Calculated properties

Within PBEsol, wurtzite Al0.67Sc0.33N with La on 8.33% of the cation sites (stress-free, one quasi-random Al28Sc16La4N48 cell) (remark: the same calculation in r2SCAN+rVV10 missed its lab check) is found to have an optical permittivity perpendicular to c of 5.98 and an optical permittivity along c of 6.15. Within HSE06, wurtzite-structure AlN with 16.7% of its cation sites occupied by In (fully relaxed, single Al40In8N48 SQS) (remark: the same calculation in r2SCAN+rVV10 missed its lab check) is found to have an optical permittivity perpendicular to c of 4.46 and an optical permittivity along c of 4.65. Within LDA, wurtzite-structure AlN with 8.33% of its cation sites occupied by Sc (fully relaxed, single Al44Sc4N48 SQS) (remark: the same calculation in r2SCAN+rVV10 missed its lab check) is found to have an optical permittivity perpendicular to c of 4.68 and an optical permittivity along c of 4.92. Within PBEsol, wurtzite-structure AlN with 16.7% of its cation sites occupied by Lu ((0001) film, εxx = εyy = 0%, single SQS cell (Al40Lu8N48)) (remark: the same calculation in r2SCAN+rVV10 missed its lab check) is found to have an optical permittivity perpendicular to c of 5.04 and an optical permittivity along c of 5.26.